Simulation summary

ωB97X-D3(BJ) run on product complex of the gas-phase ligand exchange MoO2(acac)2 + Si2H6 → MoH(O)2(acac) + CH3C(O)CHC(CH3)OSiH2SiH3, singlet; acac: acetylacetonate finished: Mo–O separation for the bond that undergoes scission in the reaction = 4.32 Å, Mayer bond order of the reaction's scissile Mo–O bond = 0.00, Si–H separation for the bond that undergoes scission in the reaction = 5.71 Å, Mayer bond order of the reaction's scissile Si–H bond = 0.00, Mo-H bond distance (bond that forms during the reaction) = 1.70 Å, Mayer bond order of the new Mo–H bond made by the reaction = 0.92
ωB97X-D3(BJ) run on product complex of the gas-phase silylation MoO2(acac)2 + SiH4 → MoO2(SiH3)(acac) + Hacac, singlet; Hacac: acetylacetone (enol), acac: acetylacetonate finished: Mo–O separation for the bond that undergoes scission in the reaction = 2.43 Å, Mayer bond order of the reaction's scissile Mo–O bond = 0.16, H–Si separation for the bond that undergoes scission in the reaction = 3.47 Å, Mayer bond order of the reaction's scissile H–Si bond = 0.00, Mo-Si bond distance (bond that forms during the reaction) = 2.56 Å, Mayer bond order of the new Mo–Si bond made by the reaction = 0.94
ωB97X-D3(BJ) run on gas-phase reaction MoH2Cp2 + Si(OH)2(OSiH3)2 → MoH(OSi(OH)(OSiH3)2)Cp2 + H2, second reactant: a molecular model of a geminal silanol; surface modeled: silica finished: Mo-O bond length in the first product (bond formed by the reaction) = 2.07 Å, Mayer bond order between the newly bonded Mo and O atoms in the first product = 0.58, net atomic charge of Mo in the first product by Hirshfeld partitioning = 0.51 e, bond length d_H-H (new bond in product 2) = 0.76 Å, Mayer bond order of the newly formed hydrogen–hydrogen bond in the second product = 1.00
B3LYP-D4/C-PCM run on second transition state in the aqueous cleavage of the Mo-O bond of MoO2(OH)-OMoO2OH (a cluster model of MoO3) by acetic acid, 3 further explicit waters, etchant at 1 mol/L, a path on which the metal first binds the new group; at this point: Mo-O forms finished: internuclear distance of the scissile Mo–O bond to the leaving group = 1.992 Å, absolute value of the imaginary frequency = 31 1/cm, interatomic distance r(Mo-O) for the developing bond = 3.236 Å, entering group–reaction centre–leaving group angle = 97 degrees
ωB97X-D3(BJ) run on gaseous Mo(O)H2⁺, doublet, cation of: dihydridooxomolybdenum finished: interatomic distance d(Mo-O) = 1.602 Å, centre-to-ligand Mo–H distance = 1.653 Å, θ_H-Mo-H = 59 degrees, angle between the Mo–H and Mo–O bonds = 98 degrees
PBE0-D3(BJ) run on gaseous MoO2Cl2(C2H4) finished: distance from the central Mo to the ligand O atom = 1.661 Å, distance from the central Mo to the ligand Cl atom = 2.254 Å, shortest Mo-C bond length (center to ligand) = 3.518 Å, longest center-to-ligand Mo-C distance = 3.622 Å, partial charge on the central Mo from IAO population analysis = 1.57 e, net Bader charge on the Mo center = 2.49 e
ωB97X-D3(BJ) run on gas-phase reaction MoCl5 + HOSiH2OSiH2OH → Mo(OSiH2OSiH2OH)Cl4 + HCl, second reactant: a molecular model of a pair of neighbouring silanols; surface modeled: silica (remark: the new group bends back onto the metal, which a surface may not allow) finished: Mo-O bond length in the first product (bond formed by the reaction) = 1.81 Å, Mayer bond order between the newly bonded Mo and O atoms in the first product = 1.10, net atomic charge of Mo in the first product by Hirshfeld partitioning = 0.73 e
ωB97X-D3(BJ) run on gas-phase protolysis MoH2Cp2 + HCOOH → MoH2(HCOO)Cp + CpH (remark: a ground state's spin is unsure) finished: Mo-O bond length in the first product (bond formed by the reaction) = 2.17 Å, Mayer bond order between the newly bonded Mo and O atoms in the first product = 0.93, net atomic charge of Mo in the first product by Hirshfeld partitioning = 0.48 e
B3LYP-D4/C-PCM run on third transition state in the aqueous cleavage of the Mo-O bond of MoO2(OH)-OMoO2OH (a cluster model of MoO3) by HF with H3O⁺, 3 further explicit waters, etchant at 1 mol/L, its parts already together, a path on which the metal first binds the new group; at this point: Mo-O breaks finished: internuclear distance of the scissile Mo–O bond to the leaving group = 3.205 Å, absolute value of the imaginary frequency = 58 1/cm
ωB97X-D3(BJ) run on gaseous MoOBr4⁺, doublet, rearranged, cation of: tetrabromooxomolybdenum finished: interatomic distance d(Mo-O) = 1.618 Å, shortest molybdenum–bromine distance = 2.330 Å
ωB97X-D3(BJ) run on MoO2F2 + HCOOH → MoO2(HCOO)F + HF (gas-phase protonolysis) finished: Mo-O bond length in the first product (bond formed by the reaction) = 2.14 Å, Mayer bond order between the newly bonded Mo and O atoms in the first product = 0.97, net atomic charge of Mo in the first product by Hirshfeld partitioning = 1.02 e, r(H–F) for the bond formed in the second product = 0.93 Å, Mayer's bond order for the new hydrogen-fluorine bond in the second-listed product = 0.97
ωB97X-D3(BJ) run on the gas-phase reaction MoO2Br2 + Si(OCH3)(OSiH3)3 → MoO2(OSi(OSiH3)3)Br + CH3Br, second reactant: a molecular model of a methoxy group; surface modeled: silica finished: Mo-O bond length in the first product (bond formed by the reaction) = 1.86 Å, Mayer bond order between the newly bonded Mo and O atoms in the first product = 0.90, net atomic charge of Mo in the first product by Hirshfeld partitioning = 0.93 e, r(C–Br) for the bond formed in the second product = 1.93 Å, Mayer's bond order for the new carbon-bromine bond in the second-listed product = 1.00, Hirshfeld (stockholder) charge on the second product's C atom = -0.10 e
ωB97X-D3(BJ) run on the gas-phase reaction MoOF4 + Si(OH)(OSiH3)3 → MoO(OH)F3 + SiF(OSiH3)3, second reactant: a molecular model of a lone silanol; surface modeled: silica finished: Mo-O bond length in the first product (bond formed by the reaction) = 1.85 Å, Mayer bond order between the newly bonded Mo and O atoms in the first product = 1.08, net atomic charge of Mo in the first product by Hirshfeld partitioning = 1.10 e, r(Si–F) for the bond formed in the second product = 1.58 Å, Mayer's bond order for the new silicon-fluorine bond in the second-listed product = 1.22, Hirshfeld atomic charge of silicon at the reaction centre in the second product = 0.63 e
ωB97X-D3(BJ) run on gas-phase reaction MoOCl4 + Si(OH)(OSiH3)3 → MoO(OSi(OSiH3)3)Cl3 + HCl, second reactant: a molecular model of a lone silanol; surface modeled: silica (remark: the new group bends back onto the metal, which a surface may not allow) finished: Mo-O bond length in the first product (bond formed by the reaction) = 1.85 Å, Mayer bond order between the newly bonded Mo and O atoms in the first product = 1.04, net atomic charge of Mo in the first product by Hirshfeld partitioning = 0.88 e
PBE0-D3(BJ) run on gaseous MoO2(Me-amd)2, Me-amd: N,N'-dimethylacetamidinato finished: distance from the central Mo to the ligand O atom = 1.687 Å, shortest Mo-N bond length (center to ligand) = 2.066 Å, longest center-to-ligand Mo-N distance = 2.310 Å, partial charge on the central Mo from IAO population analysis = 1.70 e, net Bader charge on the Mo center = 2.65 e
ωB97X-D3(BJ) run on gaseous MoOCl2, name: dichlorooxomolybdenum finished: interatomic distance d(Mo-O) = 1.639 Å, centre-to-ligand Mo–Cl distance = 2.268 Å, θ_Cl-Mo-Cl = 120 degrees, angle between the Mo–Cl and Mo–O bonds = 120 degrees